Computed values

When PdAu₃ (I4/mmm) (-0.75% uniaxial strain along [001]) is calculated with r2SCAN, the density of states within about 0.2 eV of the Fermi energy is 0.295 states/eV per atom, the average Fermi velocity is 9.852 10⁵ m/s, the E_strained − E_unstrained is 0.078 meV/atom and the uniaxial stress (tension positive) is -0.257 GPa.
We ran PBEsol on HfZr₂TaMo₂ (Imm2) (-1.5% biaxial strain in the (001) plane) and found that its density of states within about 0.2 eV of the Fermi energy is 1.039 states/eV per atom, its E_strained − E_unstrained is 5.337 meV/atom and its mean in-plane stress σ_∥ (positive = tensile) is -3.059 GPa.